## m-hafnium(IV) oxide, V_{Hf}-Sn_{Hf} pair
r²SCAN results
remark: the host may rearrange around Sn_Hf–v_Hf(0); Sn_Hf–v_Hf can rearrange into a lower defect; the host may rearrange around v_Hf(0)
binding energy (positive if they attract) (Sn_Hf(0) + v_Hf(0) → Sn_Hf–v_Hf(0)): -0.55 eV